Computed values

Compound; Symmetry; Case; Theory; Remark; Result
COOH(a) → CO₂(a) + H(a) on the Mo(110) surface with a preadsorbed oxygen density of 10.7 atoms/nm²; -; 1.12 nm² of surface per periodic cell; harmonic transition-state theory on r²SCAN+rVV10//rev-vdW-DF2; "the same calculation in rev-vdW-DF2 missed its lab check on clean surfaces' barriers; the layer has a lower arrangement that the search missed; the barrier may be far too high, as the path may not begin at the reactant's lowest pose; the layer rearranges into a higher form than its reference, and a lower one may exist"; "log10 k_fwd (s⁻¹) at 200 °C -4.7; log10 k_fwd (s⁻¹) at 300 °C -1.6; log10 k_fwd (s⁻¹) at 400 °C 0.5"
amorphous InGaZnO4 (cooled at 270 K/ps); -; "Ga atom (bonded to 4 O; 3.42 Å from the defect) at interstitial H (charge +1; as a hydroxyl; nearest metals In at 2.5 Å, Zn at 2.5 Å, Zn at 2.7 Å, Zn at 2.7 Å and In at 2.7 Å)"; HSE06 on r²SCAN geometries; "such values missed their lab check; a learned potential made the glass"; NQCC C_Q for Ga-71 15.9 MHz
hexagonal wurtzite AlN; -; (0001) film, ε_xx = ε_yy = +2%; DFT-r2SCAN; not checked against measurements; "a-axis lattice constant 3.169 angstrom; unit-cell parameter c 4.921 angstrom"
amorphous In-Ga-Zn oxide (In:Ga:Zn = 2:1:1); -; "Ga atom (bonded to 4 O; 3.86 Å from the defect) at an O vacancy (charge 0; the missing O was bonded to 1 In, 1 Ga and 1 Zn; nearest metals Zn at 1.5 Å, Ga at 1.7 Å, In at 2.1 Å, Ga at 2.9 Å and Zn at 3.5 Å)"; LAK on r²SCAN geometries; "such values missed their lab check; a learned potential made the glass; the sign means little, as η is near 1"; NQCC C_Q for Ga-71 19.4 MHz
amorphous HfO₂ surface bearing 6.7 OH groups per nm²; -; "reaction O-H* + Hf(NEtMe)4 → O-Hf(NEtMe)3* + HNEtMe (Hf(NEtMe)4 = tetrakis(ethylmethylamido)hafnium) at a full inhibitor layer of butylphosphonic acid (bound by BuPO3H2 + OH* → PC4H10O3* + H2O; 3.3 per nm²), surface cell area 1.19 nm², p = 10 Pa"; transition-state theory on rev-vdW-DF2//r²SCAN+rVV10; "not checked against measurements; a structure isn't fully relaxed; from a constrained structure, not a true saddle; one patch of a glass that a learned potential made; other bonds change too; the final products' energy is unknown; with estimated vibrations"; "log10 of net reaction events per site per second at 150 °C, disregarding competing reactions -54.4; log10 of net reaction events per site per second at 250 °C, disregarding competing reactions -45.4; log10 of net reaction events per site per second at 350 °C, disregarding competing reactions -39.3"
dissociative attachment of a free electron to BF₂(OH) (gas phase, products BF(OH)⁻ and F); -; -; B2GP-PLYP-D3(BJ)//ωB97X-D3(BJ); not checked against measurements; thermodynamic threshold energy at 0 K 6.53 eV
gas-phase reaction TeMe(iPr) → TeMe + iPr; -; -; a collision-limit estimate on r²SCAN-D4//PBE0-D3(BJ); "not checked against measurements; spin-orbit coupling is treated only roughly"; "log10 k_∞ (s⁻¹), upper bound, 200 °C -0.9; log10 k_∞ (s⁻¹), upper bound, 300 °C 2.5; log10 k_∞ (s⁻¹), upper bound, 400 °C 4.9"
gas-phase ion-pair formation e⁻ + WCp(NO) → WCp⁺ + NO⁻ + e⁻; -; -; ωB97M-V//ωB97X-D3(BJ); "not checked against measurements; a ground state's spin is unsure; spin-contaminated"; thermodynamic threshold energy at 0 K 9.74 eV
loss of one H atom from adsorbed CH₃O to the Ru(101̄1) surface, leaving HCHO* and H*; -; -; rev-vdW-DF2; -; "TS C···H distance (bond cleavage) 1.43 angstrom; absolute value of the transition-state imaginary frequency, frozen slab 809 cm-1; net adsorbate charge at the transition state from Bader analysis -0.51 e; ZPVE correction to the forward barrier height -0.16 eV"
H–Si(100)(2×1) with one Si–H bond per dimer atom; -; "N atom (in C6H18N3Zr; bonded to 2 C and Zr; one of 3 alike) of the adsorbed product of the step Si-H* + Zr(NMe2)4 → Si-Zr(NMe2)3* + HNMe2, adsorption density 0.85 nm⁻²"; r²SCAN+rVV10; the product may have lower forms; "shortest N–C bond length 1.44 angstrom; largest bond length d(N–C) 1.45 angstrom; N–Zr bond length 2.03 angstrom; height above the topmost non-hydrogen atom of the adsorbate-free surface 3.5 angstrom"
decomposition step of surface-bound cyclic C(CH₂CH₃)(O)CHCHCHCH to cyclic C(CH₂CH₃)(O)CHCCHCH plus adsorbed H on Ir(211); -; -; RPBE//rev-vdW-DF2; -; activation energy from the adsorbed reactant 1.07 eV
a single Sn adatom on bare θ-TaN(0001), ending in Ta; -; -; rev-vdW-DF2; -; "distance to the closest Ta atom at the energetically most favorable site 2.92 angstrom; h_ad at the global-minimum site (zero at the clean surface's outermost atom) 2.36 angstrom; Bader charge at the preferred adsorption site -0.18 e; abs(μ_spin) on the adatom (Hirshfeld, lowest site) 0.00 μ_B"
gas-phase dissociative ionization e⁻ + GaMe3(SMe2) → GaMe3 + Me2S⁺ + 2 e⁻; -; -; B2GP-PLYP-D3(BJ)//ωB97X-D3(BJ); not checked against measurements; thermodynamic threshold energy at 0 K 9.13 eV
indium phosphide; -; Sc_In, defect charge q = 0, n_def = 1 × 10^20 cm^-3, T = 300 K, RTA solution; PBEsol (partly with r²SCAN force constants) + T-matrix and Boltzmann transport; the same calculation in r2SCAN missed its lab check; "phonon frequency at 50% thermal conductivity accumulation 1.1 THz; phonon mean free path (MFP) at which cumulative κ reaches 50% of the total 360 nm"
Rb₄Au₇Sn₂; #166; structure optimized with r2SCAN; DFT-r2SCAN; -; "ρ₀λ product along a (constant mean free path approximation) 56.3 ×10⁻¹⁶ Ω m²; ρλ along the c axis at constant λ 33.7 ×10⁻¹⁶ Ω m²; ρλ product (constant mean free path, from the direction-averaged conductivity) 46.0 ×10⁻¹⁶ Ω m²"
neutral Ca atom interacting with a neutral Cr atom in vacuum; -; pair energy minus the sum of the isolated-atom energies, lowest state found; scalar-relativistic MP2; not checked against measurements; "interatomic potential at 0.25 Å 5734.7 eV; interatomic potential at 0.3 Å 3742.1 eV; interatomic potential at 0.35 Å 2518.3 eV; interatomic potential at 0.4 Å 1751.0 eV; interatomic potential at 0.45 Å 1262.0 eV; interatomic potential at 0.5 Å 939.6 eV"